First-principles data

formula, space group, system, theory, remark, result, experiment
TiO2, #180, -, RPBE, doubtful, hole mass (harmonic mean over directions) 1.721 m_e, "TiO2 (anatase, I41/amd): hole mass = 0.8 m_e"
Ba2AlTaO6, #123, +3.6% shear strain between [100] and [001], PBEsol, doubtful, hole mass (harmonic mean over directions) 1.323 m_e, -
Bi2WO6, Cmce, -, PBEsol, doubtful, hole mass (harmonic mean over directions) 1.886 m_e, -
NbNO, #109, at 8 GPa, PBE, -, hole mass (harmonic mean over directions) 0.473 m_e, -
Pd3P2S8, P-3m1, -1.5% uniaxial strain along [1-100], PBE+D3(BJ), -, "hole mass (harmonic mean over directions) 1.185 m_e; energy relative to the unstrained cell 0.363 meV/atom; uniaxial stress, positive in tension -0.308 GPa", -
Sc2Y3In3O12, #146, -, LAK, doubtful, hole mass (harmonic mean over directions) 2.857 m_e, -
Mg3Zn3SSe5, #8, +2.25% biaxial strain in the (001) plane, r2SCAN, -, "hole mass (harmonic mean over directions) 0.452 m_e; energy relative to the unstrained cell 8.000 meV/atom; mean in-plane stress, positive in tension 2.377 GPa", -
PbGeP2, #156, -, RPBE+D3, doubtful: the gap is so narrow that the bands may be inverted, hole mass (harmonic mean over directions) 0.447 m_e, -